crystal	case	theory	remark	quadrupole coupling eQVzz/h of ⁷⁵As [MHz]
zinc blende GaAs	Te_As–Va_Ga, charge 0, spin 1, about C3v symmetry, nucleus: As with 3 Ga at 2.44 to 2.46 Å, with the most spin, mean of 3 alike	DD-PBE0 on HSE06 geometries	the ground state is unsure; probably depends on the cell's size; rough, as it's sensitive to the k-mesh	32.4